With HSEsol, we obtain for interstitial O paired with interstitial O in α-quartz SiO$_{2}$ (most stable configuration of each charge state) (remark: the supercell may bias an open shell's anisotropy; not checked against measurements) a strain derivative of the defect formation energy, dE_f/dε, for biaxial tension in the (001) plane, q = -1, E$_{F}$ at the VBM of -174 meV/%, a rate of change of the formation energy with uniaxial-stress tensile strain along [100], q = -1, Fermi energy at the valence band edge, lowest value over orientations of -111 meV/% and a strain coefficient of the formation energy (tension positive) for uniaxial loading along [100] with free lateral relaxation, most positive over orientations, charge -1, Fermi level at E$_{V}$ of -58 meV/%.

Calculations on Zr substituting for Al in alpha-Al$_{2}$O$_{3}$ (most stable configuration of each charge state) with HSE06 (remark: the supercell may bias an open shell's anisotropy; not checked against measurements) yield a strain derivative of the defect formation energy, dE_f/dε, for biaxial tension in the (001) plane, q = -1, E$_{F}$ at the VBM of -495 meV/% and a formation energy change per unit tensile strain under [100] uniaxial stress, q = -1, E$_{F}$ at the valence band maximum of -174 meV/%.

Calculations on Ta substituting for Hf in monoclinic HfO$_{2}$ (most stable configuration of each charge state) with HSE06 (remark: the supercell may bias an open shell's anisotropy; not checked against measurements) yield a formation energy sensitivity to equibiaxial tensile strain in the (001) plane for the defect with charge 0, ∂E$_{form}$/∂ε of 45 meV/% and a ∂E$_{form}$/∂ε for [100] uniaxial loading with free lateral relaxation, tensile strain positive, charge 0 of 8 meV/%.

With HSE06, we obtain for Li on Zn's site next to Sn on Ga's site in InGaZnO4 (space group P2/m) (with its cations ordered, in its lowest form at each charge) (remark: the pair may not be bound; the supercell may bias an open shell's anisotropy; not checked against measurements) a strain derivative of the defect formation energy, dE_f/dε, for biaxial tension in the (001) plane, q = +2, E$_{F}$ at the VBM of 70 meV/% and a formation energy change per unit tensile strain under [100] uniaxial stress, q = +2, E$_{F}$ at the valence band maximum of 2 meV/%.